crystal; symmetry; method; average QTAIM charge of Co [e]; average QTAIM charge of Rh [e]
CoRh2; #164; r2SCAN meta-GGA; 0.16; -0.08